Ta5Sb4 in I4/m by GGA-PBEsol -> formation energy -0.21 eV atom⁻¹
YMnPt6 in No. 123, Cu dopant on a Pt site (CuPt) (next to 4 Mn and 8 Pt), 1 in 24 by PBEsol+DMFT -> long-time d-shell moment in the paramagnet (maximum over sites) 4.053 μB, max. d-shell μ_inst 4.143 μB
calcium dioxide (CaO2), (001) thin film, about 14 Å thick, with Mg for the outermost Ca by GGA-PBEsol -> ionization energy 4.98 eV
W2Si in P-31m by GGA-PBEsol -> mean atomic volume 17.5 Å³ per atom
IrSn2(311) in No. 225, 3.8 Å film by PET-OMat-S (machine-learned potential) -> E_surf 0.96 J/m^2
IrCu7 in No. 123, neutral Ir vacancy defect (VIr), 32-atom cell by GGA-PBEsol -> density of electronic states g(E) within roughly 0.4 eV on either side of the Fermi level 0.524 states/eV per atom
YPt2Ge(10-10) in No. 194, 15.0 Å film by r²SCAN (remark: doubtful) -> density of electronic states g(E) within roughly 0.2 eV on either side of the Fermi level 0.362 states/eV per atom
HfTaSe2Te2 in P-1, neutral Te vacancy (next to 1 Hf and 2 Ta), 24-atom cell, from the pure elements by rVV10 (remark: doubtful: it relaxed to a cell whose proportions differ from the given one's by over 8%) -> E_f 2.14 eV